PBEsol predicts that Si5C2Ge3 [I-4m2] has a lattice parameter along the a axis of 3.579 Å, a cell length c of 25.14 Å, a theoretical density of 3.944 g/cm³, a mean nearest-neighbor separation of 2.162 Å and a min. internuclear distance of 1.998 Å.

PBE predicts that the orthorhombic AlInScN3(010) surface [Imm2] (slab thickness = 8.9 Å) has an EA of 2.69 eV.

PBE predicts that hexagonal CuRh [P-6m2] has an average volume per atom of 13.3 A^3/atom.

r²SCAN predicts that the tetragonal ordered In0.8Ga0.2Sb(100) surface [I-4m2] (slab thickness = 7.0 Å) has a mean nearest-neighbor separation of 2.784 Å, a slab thickness between the outermost nuclei of 5.184 Å and a min. internuclear distance of 2.656 Å.

rev-vdW-DF2 gives hexagonal MoTiS2Te2 [P-6m2] a ΔE_f of -0.70 eV per atom.

PBE predicts that the (10-10) surface of TaW2N3 [P-62m] (12.9 Å film) (remark: doubtful) has a DOS near E_F (about ±0.2 eV) of 0.494 states/eV per atom.

GFN1-xTB (tight binding) predicts that cubic ordered CuBr0.75Cl0.25 [P-43m] has a speed of sound (longitudinal, polycrystalline) of 3.834 km/s, a polycrystalline shear wave velocity of 1.585 km/s and a Θ_D (elastic) of 186.4 K.

PBE+D3(BJ) predicts that an ultrathin sheet of edgarbaileyite (Hg6Si2O7) (2-layer-thick film) has a mean nearest-neighbor separation of 1.842 Å, a vertical distance between the top and bottom atoms of 7.119 Å and an average interlayer spacing of 3.709 Å.

PBE gives the hexagonal Fe3Re(0001) surface [P63/mmc] (slab thickness = 8.0 Å) (remark: doubtful: it includes the strain energy of another functional's geometry) an E_surf of 2.98 J m-2.

r²SCAN predicts that the neutral Rh_Pb defect (6-fold site) in shandite-type Pb2Rh3Se2 (28-atom host supercell) has a DOS near E_F (about ±0.4 eV) of 0.466 states/eV per atom.

LDA gives Na2Li2TaNb3O12 [R3] a theoretical density of 5.400 g/cm³, a mean nearest-neighbor separation of 1.951 Å, a lattice parameter along the a axis of 5.267 Å, a cell length c of 27.32 Å, an average nearest-neighbor distance around Nb (CN = 6) of 1.979 Å and an average nearest-neighbor distance around Ta (CN = 6) of 1.978 Å.

LDA gives monoclinic ordered Ge1.5Si1.5N4 [Pm] a calculated widest DOS gap near the Fermi level E_F of 3.417 eV and a calculated energy gap between occupied and unoccupied states of 3.417 eV.

LDA gives the (10-10) surface of wurtzite ZnO [P63mc] (11.4 Å film) (remark: doubtful: it includes the strain energy of another functional's geometry) an E_surf of 1.06 J m-2.

MACE-MPA-0 (machine-learned potential) gives Al3Ge [P63/mmc] an average volume per atom of 17.0 A^3/atom.

rigid-ion Morse (force field) gives tetragonal ordered Zr0.5Ti0.5O2 [I41/a] an average volume per atom of 11.0 A^3/atom.

PBEsol predicts that the Sn_Al defect in tetragonal Al2Ru [P4/mmm] (1/16 substitution) has a DOS near E_F (about ±0.4 eV) of 0.380 states/eV per atom.

PBEsol predicts that the wurtzite magnesium telluride(10-10) surface (slab thickness = 15.8 Å) has an EA of 3.47 eV.

PBEsol gives the neutral Li_i defect in tetragonal Si2CGe [P-4m2] (32-atom host supercell) a largest host-atom relaxation distance of 0.083 Å.

r²SCAN predicts that the neutral V_N defect (next to 1 Ga) in hexagonal ordered Sr3Al0.5Ga0.5N3 [P-6] (28-atom host supercell) (remark: doubtful: the moment doesn't fit the electron count, so bands are partly filled on this k-mesh) has a total magnetization of the cell of 0.778 μB and a highest spin moment of any atom of 0.028 μB.

LDA predicts that an ultrathin sheet of PbS (lead sulfide) has an EA of 3.23 eV.

PBE predicts that the (010) surface plane of orthorhombic Cd2SiO4 (cadmium orthosilicate) [Pbam] (slab thickness = 4.9 Å) has an E_surf of 1.12 J m-2.

PBE+D3(BJ) predicts that a neutral Te vacancy (site 1 of 4) in TiMo3S4Te4 [P3m1] (36-atom cell, from the pure elements) has an energy of formation of 0.91 eV.

PBE predicts that zinc-blende MgSe [F-43m] has a highest Gamma-point phonon wavenumber of the calculated cell of 308.8 cm⁻¹.

PBE predicts that the tetragonal NiCoHfSi2(100) surface [I-4m2] (slab thickness = 7.4 Å) has a work function of 4.16 eV.

LDA gives tetragonal ordered In0.5Ga0.5Bi [P-4m2] a DOS near E_F (about ±0.4 eV) of 0.341 states/eV per atom.

revPBE gives the Bi_Os defect in tetragonal OsO2 (osmium dioxide) [P42/mnm] (1/8 substitution) a DOS near E_F (about ±0.4 eV) of 0.552 states/eV per atom.

r²SCAN predicts that the (100) surface of Ti4NbN5 [I4/m] (10.2 Å film) has a work function of 2.90 eV.

PBEsol gives the (001) surface of TiB [Pnma] (4.5 Å film) a DOS near E_F (about ±0.2 eV) of 1.007 states/eV per atom.

PBE predicts that the zinc-blende Sn0.5Ge0.5(110) surface (H-terminated 4.4 Å slab) has a valence band maximum below the vacuum level of 4.95 eV.

PBEsol gives the FeB-type hafnium monosilicide(010) surface (slab thickness = 5.6 Å) an E_surf of 2.07 J m-2.

PBE+D3(BJ) predicts that zinc-blende ZnSe [F-43m] has a calculated band gap of 1.49 eV. Experiment gives ZnSe (F-43m) a band gap of 2.6 eV (cubic).

LDA gives the orthorhombic TiGeO4(010) surface [Cmmm] (slab thickness = 6.4 Å) a valence band maximum below the vacuum level of 8.18 eV.